Simulation summary

1. Br$_{2}$ over a complete fcc-hollow H adlayer on Ru(0001), coverage 0.99 per nm², reacted: split into 2 × Br (on Ru), 1 Br-Br bond opened: rev-vdW-DF2 (remark: not checked against measurements; other products may be lower) reactive adsorption energy from the gas (negative if exothermic) -1.66 eV